Crystal; Symmetry; System; Theory; Ionisation energy by G0W0 [eV]; Electron affinity by G0W0 at the most stable face [eV]
Ga4SnSb2Te; I-42m; (110) surface; band alignment in G0W0 (on r2SCAN's bands); 5.14; 4.41